DFT results

ωB97X-D3(BJ) predicts that IrH2F4 + H2 → IrH3F3 + HF (gas-phase protonolysis) has a H-F distance (new bond in the second product) of 0.93 Å and a H-F Mayer bond order (new bond in the second product) of 0.97.
ωB97X-D3(BJ) gives the saddle point for the gas-phase IrF6 + H2O2 → Ir(OOH)F5 + HF protonolysis reaction (quartet (S = 3/2) route) a H-F distance (forming bond) of 0.94 Å and a H-F Mayer bond order (forming bond) of 0.92.
ωB97X-D3(BJ) gives RuCl3F + HF → RuCl2F2 + HCl (gas-phase protonolysis) a H-F distance (reacting bond in the second reactant) of 0.93 Å and a H-F Mayer bond order (reacting bond in the second reactant) of 0.97.
ωB97X-D3(BJ) predicts that the saddle point for the gas-phase SiCl3F + HCl → SiCl4 + HF protonolysis reaction (singlet pathway) has a H-F distance (forming bond) of 1.25 Å and a H-F Mayer bond order (forming bond) of 0.32.
ωB97X-D3(BJ) predicts that the saddle point for the gas-phase RhF6 + H2O2 → Rh(OOH)F5 + HF protonolysis reaction (doublet pathway) has a H-F distance (forming bond) of 0.94 Å and a H-F Mayer bond order (forming bond) of 0.90.
ωB97X-D3(BJ) gives the gas-phase protolysis transition state [RuF5···(CH3)3CNH2]‡ leading to Ru((CH3)3CNH)F4 + HF (doublet pathway) (remark: spin-contaminated) a H-F distance (forming bond) of 1.05 Å and a H-F Mayer bond order (forming bond) of 0.67.
ωB97X-D3(BJ) gives the initial complex formed between Pt(NH2)F5 and NH3 in the gas phase before protolytic cleavage to Pt(NH2)2F4 and HF (in the S = 1 spin state) a H-F distance (bond that the reaction forms) of 1.76 Å and a H-F Mayer bond order (bond that the reaction forms) of 0.08.